Computed values

compound, symmetry, system, method, remark, result
Zn2PN3, Cmc21, "Ge substituting for P, 1 in 6", GAM, doubtful: it includes the strain energy of another functional's geometry, ΔE_sub 3.08 eV
RuCoNiAl, I-4m2, -, MACE-MPA-0 (machine-learned potential), -, modulus of rigidity (Hill average) 57.94 GPa; Young's modulus (Voigt–Reuss–Hill average) 157.8 GPa; single-crystal elastic constant C11 233.5 GPa; single-crystal elastic constant C12 185.4 GPa; single-crystal elastic constant C13 162.9 GPa; single-crystal elastic constant C33 223.5 GPa
CuGeF₆, "P1̄, #2", "neutral copper on the germanium site (Cu_Ge), periodic cell with 32 atoms", HSE06, -, calculated HOMO-LUMO gap 0.614 eV; net spin magnetic moment per cell 7 Bohr magnetons; maximum spin magnetic moment on a single atom 1.322 Bohr magnetons
RuMo₂TiN₄, "P3̄m1, #164", -, PET-MAD-S 1.6 (machine-learned potential), -, mean atomic volume 9.8 Å³/atom
MnWVTi, "F4̄3m, #216", "(110) surface, 6.4 Å thick layer", r2SCAN, -, surface energy σ 2.89 J/m^2
Y2Au2Bi, P4/mbm, "(100) surface, 3.9 Å film", MS-PBEl, -, calculated bandgap 0.00 eV
FrNbF6, R-3, -, PET-MAD-S 1.6 (machine-learned potential), -, mean atomic volume 19.1 Å³/atom
Zn₅CdMg₂O₈, "R3m, #160", "neutral copper at an interstitial site (Cuᵢ), pure-element reservoirs, 48-atom supercell", MACE-MPA-0 (machine-learned potential), -, defect formation energy 2.17 eV
BaRhAg2In4, R-3m, "(11-20) surface, 6.9 Å film", HSE06, -, calculated bandgap 0.00 eV
Al₄In₂As₅Sb, "P3m1, #156", "substitutional tin impurity at the aluminum site (Sn_Al) (site 2 of 4), sublattice concentration 1/16", HSE06, doubtful, net spin magnetic moment per cell 0.000 Bohr magnetons; maximum spin magnetic moment on a single atom 0.000 Bohr magnetons
CrSeBr, "P3m1, #156", "neutral chromium vacancy (V_Cr), periodic cell with 27 atoms", rVV10, -, net spin magnetic moment per cell 21 Bohr magnetons; maximum spin magnetic moment on a single atom 2.973 Bohr magnetons
D03 Mg3Y, Fm-3m, "neutral Mg vacancy (next to 8 Mg), 32-atom cell, Y-rich", LDA, doubtful: it includes the strain energy of another functional's geometry, defect formation energy 1.77 eV
SrZnBiH, P3m1, "(11-20) surface, 6.7 Å film", HSE06, -, surface energy σ 0.51 J/m^2
M'-type TaDyO₄, -, "(010) surface, 5.4 Å thick layer", MACE-MPA-0+D3(BJ) (machine-learned potential), not the ground state, surface energy σ 0.89 J/m^2
In₃AgP₂Te₂, "P4̄m2, #115", -, PET-MAD-S 1.6 (machine-learned potential), -, single-crystal elastic constant C44 23.88 GPa; Poisson's ratio ν_H in the Hill approximation 0.333
cubic In₂Ge₂O₇, -, "substitutional phosphorus impurity at the oxygen site (P_O) (2-fold site), sublattice concentration 1/28", r2SCAN, -, unit cell dimension a 9.874 angstrom; mean dopant-site bond length (CN = 2) 2.292 angstrom; lattice volume change on a per-atom basis 4.160 %
RuU₂C₂, "I4/mmm, #139", -, PBEsol, -, mean atomic volume 14.2 Å³/atom
ZrTa5C6, Cmmm, "(010) surface, 20.1 Å film", PBEsol, -, density of states N(E) averaged over approximately E_F ± 0.2 eV 0.321 states/eV per atom
half-Heusler BiAuCa, -, "(110) surface, 9.7 Å thick layer", r2SCAN, -, mean nearest-neighbour (NN) spacing 2.908 angstrom; geometric slab thickness excluding atomic radii 7.674 angstrom; separation of the closest pair of atoms 2.820 angstrom
Nb₂Ta, "Cmmm, #65", "(010) surface, 20.8 Å thick layer", r2SCAN, -, density of states N(E) averaged over approximately E_F ± 0.2 eV 1.367 states/eV per atom
Ga4Te3S, P-3m1, "Zn substituting for Ga (site 2 of 4), 1 in 24", HSE06+D3(BJ), doubtful: it includes the strain energy of another functional's geometry, ΔE_sub 0.86 eV
Ag2CuAl2, R-3m, -, PET-OMat-S (machine-learned potential), -, modulus of rigidity (Hill average) 20.29 GPa; Young's modulus (Voigt–Reuss–Hill average) 56.82 GPa; single-crystal elastic constant C11 119.3 GPa; single-crystal elastic constant C12 89.39 GPa; single-crystal elastic constant C13 64.92 GPa; single-crystal elastic constant C33 182.6 GPa
GdKS₂, "R3̄m, #166", "(112̄0) surface, 8.1 Å thick layer", MACE-MPA-0 (machine-learned potential), -, surface energy σ 0.67 J/m^2
WHf₃O₈, "P2, #3", "neutral oxygen vacancy (V_O) (site 1 of 4), periodic cell with 24 atoms", LDA, -, density of states N(E) averaged over approximately E_F ± 0.4 eV 0.403 states/eV per atom